Relaxed structures from a DFT study of a Ge dangling bond (backed by two Si and one Ge) near the interface of SiO2 on relaxed Si0.5Ge0.5(001)

They can include metastable forms and reference structures, such as a clean host or a free molecule. Learned potentials proposed many of the starting structures, and made any amorphous part.

A reaction's end (FGe47H5O73Si89), relaxed in r2SCAN:
215
Lattice="11.1006 0 0 0 11.1006 0 0.0499 0.6202 30.3851" pbc="T T T"
O 10.419 5.566 0.126
O 10.951 0.375 0.319
O 5.37 9.188 0.402
O 3.53 10.962 0.443
Ge 6.635 1.167 0.52
Ge 1.677 7.334 0.481
Si 4.694 4.786 0.695
Si 6.617 6.302 0.728
Si 0.964 1.48 0.798
Si 9.928 10.286 0.806
Si 9.522 4.458 0.907
Si 5.851 8.306 1.702
Si 2.707 0.326 1.82
Ge 5.621 2.938 1.915
Si 2.848 5.748 1.869
Ge 0.101 8.578 1.926
Si 8.228 0.172 2.041
Ge 10.977 3.047 2.102
Si 8.188 5.654 2.321
Ge 4.228 7.191 3.221
Ge 4.118 1.598 3.286
Si 1.453 4.394 3.302
Ge 9.723 7.186 3.345
Si 6.973 9.75 3.293
Si 1.526 9.906 3.299
Ge 9.591 1.584 3.45
Si 6.925 4.175 3.547
Ge 5.524 11.188 4.636
Ge 0.028 0.136 4.689
Si 2.779 3.003 4.702
Ge 0.026 5.728 4.711
Ge 5.5 5.687 4.731
Si 2.851 8.54 4.691
Si 8.361 8.534 4.76
Si 8.317 2.928 4.919
Ge 6.921 1.468 6.148
Ge 1.419 1.577 6.085
Si 4.102 4.346 6.136
Si 9.724 4.359 6.148
Ge 1.451 7.138 6.087
Ge 6.981 7.089 6.098
Si 4.15 9.891 6.109
Si 9.717 9.897 6.125
Si 2.776 0.153 7.48
Ge 0.027 2.981 7.508
Ge 5.534 2.961 7.499
Si 2.752 5.705 7.508
Si 8.333 5.698 7.509
Ge 0.027 8.534 7.505
Ge 5.57 8.531 7.482
Si 8.334 11.217 7.521
Ge 4.116 1.56 8.896
Ge 9.694 1.557 8.881
Si 1.411 4.345 8.904
Si 6.972 4.323 8.883
Ge 4.138 7.117 8.868
Ge 9.684 7.117 8.89
Si 1.431 9.902 8.896
Si 6.966 9.877 8.896
Si 2.776 2.991 10.277
Si 8.342 2.967 10.264
Ge 5.544 5.695 10.257
Ge 11.079 5.68 10.281
Si 2.789 8.525 10.269
Si 8.303 8.521 10.269
Ge 5.559 11.256 10.278
Ge 11.113 11.257 10.291
Ge 1.417 7.09 11.644
Si 9.659 9.883 11.627
Ge 1.429 1.602 11.689
Ge 6.981 1.587 11.674
Si 4.132 4.348 11.658
Si 9.672 4.316 11.677
Ge 6.942 7.112 11.668
Si 4.154 9.885 11.654
Ge 5.588 3.058 13.049
Si 8.283 5.67 13.031
Ge 11.041 8.485 12.97
Si 8.335 11.246 13.042
Si 2.818 11.265 13.021
Ge 11.107 3.012 13.104
Si 2.761 5.674 13.06
Ge 5.519 8.516 13.081
Si 1.355 9.886 14.254
Ge 4.236 1.589 14.409
Ge 9.661 1.585 14.449
Ge 9.676 7.018 14.397
Si 7.007 9.849 14.42
Si 1.429 4.357 14.531
Si 6.898 4.462 14.525
Ge 4.06 7.1 14.471
Si 2.578 8.507 15.717
Ge 11.125 11.222 15.738
Si 2.803 2.917 15.845
Si 8.294 3.04 15.794
Si 8.366 8.466 15.777
Ge 5.719 11.269 15.828
Ge 11.125 5.758 15.939
Ge 5.489 5.875 15.998
Ge 3.63 10.367 16.727
Si 1.905 0.963 16.911
Si 10.168 9.417 16.963
Si 0.8 7.754 17.093
Si 7.141 1.576 17.186
Si 4.201 4.242 17.245
Ge 9.794 4.175 17.3
Si 6.931 7.358 17.312
H 10.788 3.109 17.785
O 4.082 7.414 18.042
O 8.366 0.935 18.104
O 7.587 6.208 18.257
Si 5.469 2.623 18.412
O 3.196 4.911 18.425
H 3.529 6.73 18.434
O 6.544 8.582 18.351
H 3.885 8.245 18.501
O 9.787 9.849 18.511
F 3.653 9.956 18.475
O 1.738 0.824 18.562
O 1.05 7.574 18.732
O 4.25 1.579 18.752
Si 8.768 5.449 19.051
Si 8.942 11.026 19.233
Si 2.848 1.482 19.548
O 0.836 5.125 19.608
O 9.811 6.577 19.601
Si 2.306 4.485 19.721
O 6.098 3.066 19.841
Si 0.308 6.642 19.834
O 2.184 2.914 19.852
Si 6.643 9.125 19.874
O 7.652 10.382 19.97
O 9.922 0.69 20.293
O 8.091 4.708 20.332
O 5.206 9.605 20.46
Si 6.658 4.17 20.865
O 5.554 5.35 20.918
O 7.162 7.956 20.897
O 3.186 0.827 20.967
O 2.955 5.013 21.091
O 3.923 7.402 21.124
O 0.649 7.149 21.324
Si 4.2 5.884 21.599
Si 4.385 8.863 21.644
Si 10.448 11.394 21.782
O 9.878 9.9 22.003
O 0.945 11.324 22.049
O 3.082 9.654 22.151
Si 2.544 11.182 22.235
O 6.838 3.446 22.283
Si 6.907 7.888 22.499
O 5.481 8.609 22.833
O 9.827 1.304 22.867
Si 0.554 6.918 22.919
O 6.912 6.364 23.023
O 4.239 5.768 23.214
O 10.993 5.493 23.287
O 8.062 8.604 23.326
Si 9.567 9.119 23.372
O 3.074 0.671 23.644
O 1.998 7.034 23.608
O 10.698 8.015 23.593
Si 6.545 3.022 23.809
O 5.132 2.269 23.947
Si 9.263 1.981 24.215
O 9.695 3.511 24.172
O 7.651 1.935 24.259
Si 3.219 6.307 24.358
Si 10.091 5.006 24.536
Si 7.175 5.889 24.555
O 9.587 10.084 24.63
Si 4.014 1.413 24.734
O 6.607 4.377 24.713
O 8.772 5.906 24.766
O 2.736 5.045 25.227
O 3.928 7.388 25.318
O 3.085 2.464 25.526
O 9.831 1.316 25.581
O 6.503 6.952 25.584
O 4.679 11.511 25.833
O 10.916 5.054 25.916
Si 10.162 10.865 25.88
O 0.663 10.656 26.02
Si 3.152 3.889 26.263
Si 5.184 7.563 26.324
O 5.263 9.123 26.763
O 4.6 4.174 26.918
Si 4.499 10.516 27.112
O 9.472 10.272 27.221
O 2.909 10.266 27.313
Si 1.446 10.903 27.422
O 2.149 3.866 27.503
Si 10.622 5.017 27.497
O 1.396 1.379 27.713
O 4.97 6.682 27.666
O 9.115 5.529 27.819
O 10.812 3.502 28.082
Si 5.155 5.128 28.096
O 0.574 6.038 28.2
Si 1.192 2.857 28.297
O 6.704 4.69 28.252
O 5.013 11.143 28.534
Si 10.15 9.701 28.574
O 0.616 10.159 28.596
O 10.195 8.101 28.72
Si 7.976 5.38 28.955
Si 0.153 7.052 29.393
O 4.403 4.952 29.52
O 7.445 6.782 29.626
H 7.404 2.303 29.667
O 9.321 10.318 29.811
O 1.599 2.846 29.853
O 8.581 4.431 30.141
Si 5.046 11.265 30.174
H 2.759 8.954 30.35

A reaction's end (FGe47H5O73Si89), relaxed in r2SCAN:
215
Lattice="11.1006 0 0 0 11.1006 0 0.0499 0.6202 30.3851" pbc="T T T"
O 10.415 5.566 0.114
O 10.951 0.386 0.318
O 5.364 9.194 0.403
O 3.526 10.968 0.44
Ge 6.631 1.173 0.522
Ge 1.669 7.334 0.473
Si 4.686 4.793 0.696
Si 6.612 6.306 0.728
Si 0.962 1.489 0.809
Si 9.924 10.295 0.794
Si 9.519 4.463 0.903
Si 5.844 8.309 1.701
Si 2.704 0.327 1.82
Ge 5.614 2.942 1.913
Si 2.838 5.751 1.867
Ge 0.092 8.581 1.915
Si 8.224 0.173 2.037
Ge 10.967 3.051 2.108
Si 8.184 5.657 2.319
Ge 4.219 7.193 3.218
Ge 4.113 1.599 3.286
Si 1.446 4.397 3.303
Ge 9.716 7.19 3.341
Si 6.967 9.752 3.29
Si 1.518 9.905 3.293
Ge 9.581 1.585 3.45
Si 6.919 4.178 3.544
Ge 5.517 11.187 4.636
Ge 0.019 0.135 4.685
Si 2.77 3.002 4.701
Ge 0.016 5.729 4.709
Ge 5.49 5.688 4.728
Si 2.84 8.539 4.688
Si 8.353 8.534 4.758
Si 8.306 2.928 4.918
Ge 6.911 1.467 6.147
Ge 1.41 1.576 6.082
Si 4.094 4.345 6.134
Si 9.714 4.359 6.145
Ge 1.442 7.137 6.085
Ge 6.971 7.088 6.096
Si 4.139 9.889 6.106
Si 9.708 9.896 6.122
Ge 0.016 2.978 7.506
Ge 5.523 2.958 7.497
Si 2.741 5.703 7.505
Si 8.321 5.695 7.506
Ge 0.017 8.531 7.501
Ge 5.557 8.528 7.481
Si 2.764 11.25 7.478
Si 8.324 11.215 7.518
Ge 4.105 1.555 8.892
Ge 9.684 1.553 8.88
Si 1.401 4.341 8.901
Si 6.96 4.319 8.881
Ge 4.125 7.112 8.868
Ge 9.673 7.113 8.886
Si 1.417 9.898 8.894
Si 6.954 9.875 8.893
Si 2.763 2.982 10.273
Si 8.329 2.962 10.261
Ge 5.528 5.685 10.256
Ge 11.067 5.676 10.277
Si 2.776 8.523 10.269
Si 8.289 8.515 10.263
Ge 11.098 11.248 10.291
Ge 5.548 11.253 10.277
Ge 1.403 7.087 11.641
Si 9.637 9.877 11.627
Ge 1.42 1.591 11.684
Ge 6.97 1.584 11.676
Si 4.12 4.332 11.658
Si 9.661 4.308 11.672
Ge 6.926 7.107 11.659
Si 4.144 9.88 11.654
Si 2.745 5.661 13.049
Si 8.266 5.665 13.017
Ge 11.021 8.479 12.967
Si 8.311 11.236 13.046
Si 2.814 11.262 13.023
Ge 5.57 3.041 13.062
Ge 11.095 2.997 13.093
Ge 5.511 8.51 13.079
Si 1.337 9.889 14.238
Ge 4.232 1.567 14.437
Ge 9.648 1.573 14.44
Ge 9.651 7.006 14.388
Si 6.978 9.847 14.437
Si 1.417 4.341 14.514
Si 6.894 4.455 14.519
Ge 4.049 7.087 14.456
Si 2.553 8.497 15.678
Ge 11.123 11.224 15.734
Si 2.805 2.928 15.842
Si 8.283 3.025 15.786
Si 8.356 8.468 15.774
Ge 11.101 5.731 15.907
Ge 5.677 11.229 15.885
Ge 5.479 5.858 15.989
Ge 3.579 10.298 16.817
Si 1.905 0.982 16.897
Si 10.181 9.401 16.943
Si 0.791 7.706 17.054
Si 7.136 1.568 17.189
Ge 9.792 4.148 17.285
Si 4.193 4.261 17.267
Si 6.933 7.342 17.303
H 10.789 3.081 17.756
O 8.374 0.943 18.102
O 7.609 6.199 18.236
Si 5.455 2.6 18.427
O 3.238 5.052 18.387
O 6.401 8.49 18.38
O 1.71 0.978 18.542
O 3.386 9.727 18.54
O 9.782 9.834 18.48
O 4.29 1.477 18.739
O 1.036 7.485 18.671
Si 8.77 5.414 19.039
H 4.153 9.851 19.123
Si 8.96 11.016 19.211
H 2.088 9.706 19.404
Si 2.872 1.519 19.535
O 0.841 5.079 19.576
O 9.807 6.531 19.61
Si 2.369 4.584 19.679
O 2.402 3.011 19.842
Si 0.311 6.598 19.812
O 6.054 3.024 19.877
Si 6.637 9.101 19.867
O 7.654 10.344 19.905
F 1.363 9.771 20.039
O 9.926 0.675 20.281
O 8.071 4.662 20.299
O 5.208 9.659 20.456
O 3.144 0.825 20.948
Si 6.643 4.148 20.867
O 5.557 5.343 20.904
O 7.147 7.961 20.91
O 2.937 5.157 21.065
O 4.029 7.461 21.181
O 0.661 7.098 21.3
Si 4.23 5.92 21.607
Si 4.421 8.929 21.707
Si 10.45 11.395 21.778
O 9.935 9.88 21.981
O 3.126 9.706 22.226
Si 2.521 11.218 22.249
O 0.922 11.43 22.17
O 6.836 3.466 22.304
Si 6.935 7.928 22.521
O 9.718 1.278 22.827
Si 0.595 6.89 22.894
O 5.557 8.733 22.862
O 6.881 6.408 23.043
O 4.262 5.739 23.216
O 11.043 5.47 23.293
O 8.131 8.595 23.318
Si 9.638 9.107 23.355
O 3.084 0.732 23.637
O 2.043 7.028 23.577
O 10.752 7.991 23.578
Si 6.537 3.058 23.836
O 5.116 2.33 23.983
O 9.69 3.506 24.123
Si 9.238 1.98 24.191
O 7.627 1.962 24.297
Si 3.246 6.3 24.352
Si 10.104 4.99 24.515
Si 7.194 5.92 24.564
O 9.663 10.07 24.614
Si 4.005 1.446 24.748
O 6.617 4.415 24.733
O 8.797 5.916 24.724
O 2.736 5.062 25.239
O 3.972 7.386 25.296
O 9.836 1.319 25.547
O 3.064 2.474 25.558
O 6.549 6.984 25.61
O 4.674 11.53 25.836
O 10.9 5.011 25.913
Si 10.193 10.878 25.863
O 0.694 10.698 26.029
Si 3.141 3.904 26.279
Si 5.207 7.578 26.324
O 5.268 9.139 26.762
O 4.595 4.183 26.925
Si 4.505 10.532 27.113
O 9.491 10.286 27.201
O 2.92 10.278 27.334
Si 1.46 10.923 27.44
O 2.143 3.892 27.524
Si 10.611 5.011 27.494
O 4.976 6.694 27.662
O 1.415 1.394 27.755
O 9.103 5.526 27.813
O 10.81 3.507 28.105
Si 5.151 5.14 28.097
O 0.556 6.051 28.178
Si 1.196 2.877 28.322
O 6.695 4.691 28.26
O 5.027 11.157 28.535
Si 10.152 9.715 28.562
O 0.62 10.164 28.598
O 10.186 8.115 28.718
Si 7.97 5.382 28.956
Si 0.143 7.058 29.381
O 4.393 4.971 29.519
O 7.441 6.785 29.626
H 7.399 2.307 29.668
O 9.319 10.339 29.793
O 1.602 2.875 29.878
O 8.575 4.432 30.141
Si 5.045 11.272 30.175
H 2.754 8.954 30.348

A reaction's end (FGe47H5O73Si89), relaxed in r2SCAN:
215
Lattice="11.1006 0 0 0 11.1006 0 0.0499 0.6202 30.3851" pbc="T T T"
O 10.462 5.532 0.127
O 10.973 0.393 0.32
O 5.375 9.197 0.409
O 3.54 10.975 0.441
Ge 6.647 1.173 0.524
Ge 1.692 7.334 0.48
Si 4.701 4.793 0.698
Si 6.623 6.308 0.733
Si 0.977 1.499 0.819
Si 9.942 10.304 0.792
Si 9.532 4.454 0.908
Si 5.857 8.311 1.705
Si 2.72 0.333 1.822
Ge 5.632 2.943 1.913
Si 2.855 5.749 1.874
Ge 0.109 8.585 1.913
Si 8.241 0.175 2.04
Ge 10.973 3.046 2.125
Si 8.201 5.66 2.319
Ge 4.235 7.192 3.223
Ge 4.132 1.601 3.288
Si 1.46 4.396 3.307
Ge 9.735 7.193 3.34
Si 6.985 9.752 3.292
Si 1.534 9.907 3.293
Ge 9.593 1.579 3.463
Si 6.937 4.179 3.544
Ge 5.535 11.188 4.637
Ge 0.037 0.131 4.69
Si 2.787 3.002 4.703
Ge 0.033 5.731 4.711
Ge 5.509 5.687 4.73
Si 2.856 8.54 4.689
Si 8.37 8.534 4.759
Si 8.32 2.929 4.923
Ge 1.428 1.574 6.084
Si 4.111 4.344 6.135
Si 9.732 4.359 6.146
Ge 1.459 7.137 6.087
Ge 6.989 7.087 6.097
Si 4.157 9.888 6.106
Si 9.726 9.894 6.126
Ge 6.927 1.467 6.151
Ge 0.034 2.977 7.505
Ge 5.539 2.957 7.5
Si 2.758 5.702 7.506
Si 8.339 5.694 7.508
Ge 0.034 8.53 7.505
Ge 5.575 8.527 7.481
Si 2.783 11.248 7.478
Si 8.342 11.215 7.52
Ge 4.123 1.552 8.894
Ge 9.703 1.553 8.881
Si 1.419 4.338 8.9
Si 6.978 4.318 8.882
Ge 4.143 7.112 8.868
Ge 9.691 7.111 8.888
Si 1.437 9.896 8.895
Si 6.974 9.873 8.893
Si 2.78 2.979 10.272
Si 8.348 2.962 10.263
Ge 5.546 5.685 10.255
Ge 11.086 5.673 10.276
Si 2.794 8.519 10.271
Si 8.309 8.514 10.264
Ge 0.018 11.247 10.289
Ge 5.568 11.25 10.277
Ge 1.42 7.081 11.644
Si 9.661 9.874 11.625
Ge 1.437 1.589 11.685
Ge 6.99 1.581 11.674
Si 4.137 4.33 11.654
Si 9.68 4.31 11.673
Ge 6.944 7.107 11.659
Si 4.165 9.876 11.653
Si 2.761 5.652 13.049
Si 8.286 5.668 13.018
Ge 11.039 8.473 12.971
Si 8.337 11.234 13.041
Si 2.835 11.259 13.019
Ge 5.591 3.042 13.055
Ge 11.111 2.995 13.092
Ge 5.53 8.508 13.082
Si 1.365 9.879 14.237
Ge 4.249 1.57 14.427
Ge 9.667 1.571 14.441
Ge 9.661 7.012 14.4
Si 7.005 9.848 14.43
Si 1.431 4.334 14.517
Si 6.916 4.452 14.513
Ge 4.071 7.072 14.453
Si 2.576 8.476 15.68
Ge 0.045 11.218 15.724
Si 2.818 2.915 15.842
Si 8.297 3.025 15.786
Si 8.357 8.469 15.794
Ge 11.109 5.721 15.91
Ge 5.715 11.245 15.863
Ge 5.503 5.844 15.983
Ge 3.629 10.297 16.764
Si 1.936 0.955 16.891
Si 10.195 9.406 16.939
Si 0.801 7.696 17.049
Si 7.151 1.575 17.196
Ge 9.796 4.145 17.295
Si 4.215 4.246 17.253
Si 6.921 7.344 17.318
H 10.793 3.075 17.76
O 8.404 0.941 18.084
O 7.615 6.205 18.241
Si 5.459 2.588 18.439
O 3.268 5.063 18.359
O 6.356 8.478 18.377
O 1.753 0.882 18.535
F 3.568 9.763 18.467
O 9.869 9.876 18.499
O 1.042 7.491 18.672
O 4.314 1.451 18.757
Si 8.769 5.416 19.047
Si 8.957 11.022 19.216
Si 2.886 1.484 19.533
O 0.858 5.064 19.513
H 0.503 9.872 19.543
Si 2.384 4.564 19.631
O 9.823 6.524 19.607
H 1.975 9.519 19.612
O 2.384 2.988 19.726
Si 0.328 6.571 19.801
O 7.644 10.328 19.848
O 6.035 3.062 19.88
Si 6.569 9.122 19.86
O 1.227 9.765 20.171
O 9.91 0.674 20.304
O 8.066 4.673 20.309
O 5.191 9.7 20.492
Si 6.627 4.182 20.875
O 5.559 5.394 20.906
O 7.109 7.986 20.902
O 3.102 0.875 20.988
O 2.955 5.101 21.031
O 3.948 7.476 21.114
O 0.696 7.006 21.299
Si 4.199 5.95 21.57
Si 4.364 8.94 21.67
Si 10.42 11.405 21.817
O 9.944 9.872 21.979
O 3.065 9.712 22.203
O 6.808 3.488 22.308
Si 2.475 11.228 22.266
O 0.878 11.51 22.253
Si 6.882 7.954 22.512
O 9.613 1.245 22.848
Si 0.555 6.823 22.89
O 5.461 8.674 22.857
O 6.914 6.432 23.036
O 4.222 5.8 23.182
O 11.039 5.386 23.294
O 8.04 8.709 23.304
Si 9.59 9.081 23.329
O 10.606 7.869 23.49
O 1.968 7.028 23.633
O 3.071 0.703 23.661
Si 6.486 3.083 23.837
O 5.063 2.358 23.974
Si 9.168 1.952 24.223
O 9.678 3.458 24.182
O 7.56 1.984 24.326
Si 3.219 6.315 24.351
Si 10.093 4.951 24.53
Si 7.186 5.933 24.558
O 9.741 9.989 24.617
O 6.562 4.446 24.724
O 8.785 5.878 24.738
Si 3.987 1.443 24.755
O 2.761 5.046 25.225
O 3.949 7.391 25.304
O 9.745 1.253 25.564
O 3.045 2.458 25.584
O 6.542 7.005 25.596
O 4.686 11.54 25.839
O 10.905 5.012 25.92
Si 10.188 10.835 25.869
O 0.693 10.74 26.049
Si 3.145 3.899 26.283
Si 5.196 7.583 26.317
O 5.258 9.141 26.764
O 4.598 4.167 26.936
Si 4.508 10.542 27.115
O 9.493 10.219 27.199
O 2.922 10.301 27.342
O 2.145 3.907 27.529
Si 10.621 5.022 27.501
Si 1.461 10.941 27.459
O 4.979 6.688 27.651
O 1.419 1.405 27.804
O 9.115 5.54 27.822
O 10.817 3.523 28.124
Si 5.159 5.138 28.094
O 0.57 6.068 28.173
Si 1.205 2.898 28.343
O 6.705 4.696 28.258
O 5.04 11.158 28.538
Si 10.158 9.699 28.576
O 0.624 10.155 28.602
O 10.187 8.106 28.775
Si 7.978 5.387 28.958
Si 0.165 7.05 29.398
O 4.407 4.975 29.522
O 7.45 6.79 29.631
H 7.417 2.308 29.672
O 9.328 10.357 29.793
O 1.613 2.91 29.9
O 8.582 4.438 30.144
Si 5.058 11.274 30.176
H 2.776 8.953 30.352

A reaction's end (FGe47H5O73Si89), relaxed in r2SCAN:
215
Lattice="11.1006 0 0 0 11.1006 0 0.0499 0.6202 30.3851" pbc="T T T"
O 10.414 5.573 0.121
O 10.95 0.376 0.319
O 5.367 9.188 0.407
O 3.528 10.963 0.441
Ge 6.633 1.166 0.522
Ge 1.675 7.334 0.48
Si 4.693 4.786 0.695
Si 6.616 6.302 0.728
Si 0.963 1.482 0.795
Si 9.926 10.287 0.804
Si 9.521 4.461 0.902
Si 5.85 8.303 1.705
Si 2.705 0.327 1.818
Ge 5.619 2.936 1.915
Si 2.845 5.746 1.869
Ge 0.098 8.576 1.925
Si 8.226 0.17 2.041
Ge 10.975 3.048 2.098
Si 8.187 5.652 2.32
Ge 4.225 7.188 3.221
Ge 4.116 1.594 3.286
Si 1.451 4.392 3.301
Ge 9.72 7.184 3.345
Si 6.972 9.748 3.294
Si 1.524 9.905 3.296
Ge 9.589 1.584 3.448
Si 6.924 4.173 3.546
Ge 5.521 11.184 4.637
Ge 0.025 0.134 4.688
Si 2.776 2.998 4.702
Ge 0.023 5.724 4.711
Ge 5.497 5.684 4.731
Si 2.847 8.537 4.689
Si 8.359 8.53 4.761
Si 8.315 2.925 4.918
Ge 6.919 1.464 6.147
Ge 1.417 1.572 6.086
Si 4.1 4.34 6.135
Si 9.722 4.355 6.148
Ge 1.45 7.134 6.085
Ge 6.978 7.084 6.099
Si 4.146 9.885 6.108
Si 9.715 9.893 6.124
Ge 0.023 2.975 7.509
Ge 5.532 2.956 7.498
Si 2.749 5.699 7.506
Si 8.329 5.692 7.51
Ge 0.024 8.529 7.503
Ge 5.564 8.524 7.483
Si 2.772 11.246 7.481
Si 8.331 11.212 7.519
Ge 4.115 1.552 8.894
Ge 9.691 1.55 8.882
Si 1.408 4.34 8.902
Si 6.969 4.315 8.885
Ge 4.135 7.106 8.869
Ge 9.682 7.111 8.889
Si 1.426 9.893 8.897
Si 6.961 9.872 8.893
Si 2.772 2.982 10.273
Si 8.339 2.96 10.268
Ge 5.54 5.682 10.261
Ge 11.076 5.673 10.281
Si 2.784 8.513 10.269
Si 8.296 8.514 10.265
Ge 11.107 11.247 10.293
Ge 5.559 11.252 10.277
Ge 1.413 7.08 11.649
Si 4.154 9.873 11.644
Si 9.644 9.876 11.627
Ge 1.425 1.596 11.685
Ge 6.98 1.581 11.682
Si 4.129 4.329 11.661
Si 9.671 4.309 11.679
Ge 6.942 7.103 11.666
Si 8.281 5.661 13.034
Ge 11.024 8.475 12.966
Si 2.82 11.254 13.005
Ge 5.583 3.044 13.065
Ge 11.105 3.003 13.104
Si 2.756 5.651 13.059
Ge 5.519 8.509 13.073
Si 8.329 11.238 13.054
Si 1.339 9.892 14.225
Ge 4.235 1.552 14.413
Ge 9.673 7.004 14.407
Si 6.998 9.836 14.429
Ge 9.66 1.584 14.457
Si 1.432 4.332 14.54
Si 6.896 4.461 14.534
Ge 4.061 7.085 14.45
Si 2.558 8.496 15.651
Ge 0.037 11.225 15.74
Si 2.823 2.889 15.844
Si 8.289 3.036 15.806
Si 8.362 8.458 15.783
Ge 0.027 5.737 15.947
Ge 5.704 11.236 15.856
Ge 5.481 5.881 16
Ge 3.615 10.301 16.748
Si 1.93 0.939 16.93
Si 10.178 9.411 16.942
Si 0.806 7.744 17.072
Si 7.139 1.558 17.193
Si 4.21 4.241 17.231
Ge 9.791 4.168 17.318
Si 6.928 7.357 17.322
H 10.785 3.1 17.8
O 8.379 0.923 18.095
F 4.033 7.332 18.161
O 7.591 6.201 18.254
Si 5.484 2.638 18.413
O 3.175 4.854 18.368
H 3.842 8.276 18.394
O 6.498 8.556 18.375
O 3.554 9.683 18.498
O 9.829 9.852 18.496
O 1.777 0.787 18.595
O 1.033 7.65 18.724
O 4.243 1.627 18.787
H 2.651 9.8 18.82
Si 8.78 5.466 19.062
Si 8.969 11.017 19.219
Si 2.839 1.541 19.578
O 0.837 5.179 19.569
O 9.813 6.614 19.587
Si 2.3 4.52 19.675
O 6.145 3.087 19.825
Si 0.312 6.69 19.819
O 2.117 2.946 19.85
Si 6.651 9.123 19.887
O 7.687 10.357 19.949
O 9.941 0.686 20.284
O 8.114 4.74 20.357
O 5.249 9.659 20.503
Si 6.673 4.193 20.864
O 5.565 5.367 20.899
O 7.161 7.954 20.913
O 3.18 0.886 20.997
O 2.963 5.046 21.04
O 3.953 7.438 21.133
O 0.649 7.18 21.317
Si 4.205 5.906 21.567
Si 4.41 8.893 21.66
Si 10.451 11.398 21.78
O 9.875 9.908 22.004
O 3.095 9.684 22.138
O 0.947 11.323 22.053
O 6.831 3.463 22.283
Si 2.548 11.206 22.251
Si 6.909 7.893 22.516
O 9.829 1.315 22.857
Si 0.563 6.936 22.911
O 5.494 8.633 22.86
O 6.898 6.37 23.036
O 4.232 5.758 23.183
O 10.997 5.513 23.278
O 8.079 8.592 23.335
Si 9.576 9.126 23.376
O 2.01 7.042 23.596
O 10.721 8.036 23.599
O 3.072 0.676 23.666
Si 6.546 3.033 23.809
O 5.136 2.274 23.952
Si 9.269 1.994 24.206
O 9.707 3.522 24.157
O 7.657 1.947 24.25
Si 3.23 6.303 24.337
Si 10.098 5.018 24.526
Si 7.179 5.893 24.564
O 9.586 10.099 24.628
Si 4.021 1.422 24.745
O 6.611 4.381 24.722
O 8.777 5.912 24.76
O 2.741 5.048 25.213
O 3.947 7.379 25.299
O 3.089 2.47 25.535
O 9.837 1.331 25.573
O 6.516 6.953 25.602
O 4.69 11.52 25.841
O 10.919 5.062 25.91
Si 10.164 10.879 25.877
O 0.665 10.666 26.017
Si 3.151 3.899 26.261
Si 5.186 7.563 26.322
O 5.259 9.123 26.759
O 4.599 4.183 26.917
Si 4.501 10.518 27.113
O 9.473 10.289 27.219
O 2.91 10.274 27.31
Si 1.447 10.912 27.419
O 2.147 3.879 27.501
Si 10.621 5.024 27.49
O 1.398 1.388 27.71
O 4.961 6.688 27.667
O 9.114 5.535 27.813
O 10.811 3.509 28.075
Si 5.153 5.135 28.095
O 6.702 4.698 28.248
O 0.572 6.044 28.196
Si 1.191 2.867 28.293
O 5.016 11.139 28.537
Si 10.151 9.711 28.57
O 0.617 10.168 28.594
O 10.197 8.11 28.713
Si 7.976 5.386 28.951
Si 0.151 7.058 29.389
O 4.402 4.954 29.52
O 7.445 6.786 29.625
H 7.401 2.303 29.669
O 9.32 10.322 29.809
O 1.595 2.851 29.85
O 8.581 4.433 30.134
Si 5.045 11.263 30.177
H 2.758 8.954 30.352
